First-principles data

Within r²SCAN, a Pd_Ga center in CuAu-I GaAlAs2 (alloy with an ordered atomic arrangement) is found to have a distance from the Pd atom to its nearest neighbour, As (charge -2) of 2.45 Å and a displacement of the Pd atom from the lattice site (charge -2) of 0.03 Å.

Within r²SCAN, Pd on Ga's site in luzonite Ga3AlAs4 [P-43m] (an ordered alloy) (remark: this charge state isn't settled) is found to have a distance from the Pd atom to its nearest neighbour, As (charge 0) of 2.41 Å, a displacement of the Pd atom from the lattice site (charge 0) of 0.24 Å, a distance from the Pd atom to its nearest neighbour, As (charge -1) of 2.44 Å and a displacement of the Pd atom from the lattice site (charge -1) of 0.16 Å.